Computed values

[HSE06@PBE] InGaSe2 (R3m), sheet, 2 layers: calculated smallest direct gap = 1.725 eV
[PET-OMAD-S (machine-learned potential)] Nb1 Se4 W1 (Cm, No. 8), ultrathin sheet, 1-layer (remark: doubtful: it includes the strain energy of another functional's geometry): formation energy = -0.74 eV per atom
[DFT-PBE] WGe2 (I4/mmm), (001) surface, 4.1 Å film: surface energy = 1.42 J/m²
[PBE+rVV10L] rutile GeO2(0 0 1) surface (P42/mnm, No. 136), 5.8 Å thick: electron affinity = 5.91 eV
[DFT-PBE] Cd3 Mg2 O6 Zn1 (Cm, No. 8): mean electron effective mass = 0.15 electron masses
[DFT-PBE] Mg1 Nb2 O6(1 0 0) surface (P-421m, No. 113), 4.8 Å thick: electron affinity = 4.20 eV
[revPBE] Ge2 Hf1 Si2 Ti1 (C2, No. 5): calculated band gap = 0.00 eV
[PET-OMat-S (machine-learned potential)] Co1 Cu1 Ni5 Pt1 (I212121, No. 24): formation energy = -0.01 eV per atom